Computed values

formula; symmetry; method; bulk elastic modulus [GPa]
caesium borohydride (CsBH4); F-43m; DFT (r2SCAN); 12